Calculated properties

When Pb4CaTe5 in I4/mmm is calculated with r2SCAN, the hole mass (harmonic mean over directions) is 0.175 m_e. When Sr2SeI2 in P-3m1 is calculated with vdW-DF2, the hole mass (harmonic mean over directions) is 0.734 m_e, the shear modulus (Hill average) is 8.65 GPa, the Young's modulus (Hill average) is 22.18 GPa, the elastic constant C11 is 37.55 GPa and the elastic constant C12 is 11.36 GPa. When Rb$_2$TaSCl$_5$ in I4mm is calculated with rev-vdW-DF2 (remark: doubtful), the hole mass (harmonic mean over directions) is 1.562 m_e. We ran r2SCAN on Cd$_3$ZnSTe$_3$ in P3m1 and found that its hole mass (harmonic mean over directions) is 0.260 m_e. We ran r2SCAN on FrAgHgS$_2$ in I-4m2 and found that its hole mass (harmonic mean over directions) is 0.545 m_e. We ran PBEsol+U on MgCu$_2$SiTe$_3$Se in Cm and found that its hole mass (harmonic mean over directions) is 0.271 m_e. When ScBrI$_2$ in C2/m is calculated with r2SCAN+D3(BJ) (remark: doubtful), the hole mass (harmonic mean over directions) is 0.733 m_e. We ran mBJ on RbNa$_2$CuS$_2$ in I4/mmm (remark: doubtful) and found that its hole mass (harmonic mean over directions) is 2.634 m_e.